DFT results

AlB2 (P6/mmm) | DFT (r2SCAN) | density of states within about 0.4 eV of the Fermi level: 0.117 states/eV per atom | Drude plasma energy (mean over directions): 9.170 eV | Drude plasma energy (in the basal plane): 8.438 eV | Drude plasma energy (along c): 10.48 eV | resistivity times mean free path, ρλ (mean over directions): 9.210 10⁻¹⁶ Ω m² | resistivity times mean free path, ρλ (in the basal plane): 11.17 10⁻¹⁶ Ω m²
Sc4Zr2Al2ON (I4/mmm) | DFT (r2SCAN) | calculated band gap: 0.00 eV
MoPd2 (Immm) | PET-MAD-S 1.6 (machine-learned potential) | formation energy: -0.06 eV per atom
NiRhF6 (R-3), on the lattice of ZnRhF6 | OFR2 | magnetic moment: 0.37 μB per atom
Ta3WAs4 (C2) | r²SCAN+SOC | density of states within about 0.2 eV of the Fermi level: 0.405 states/eV per atom
InGa3Sb4Se4 (Cm) | PET-OMAD-S+D3(BJ) (machine-learned potential) | volume: 27.4 Å³ per atom
antiperovskite Ni3InC | WC | density of states within about 0.2 eV of the Fermi level: 0.443 states/eV per atom
Si2GeSn (R3m), at 4 GPa | OFR2 | density of states within about 0.2 eV of the Fermi level: 0.061 states/eV per atom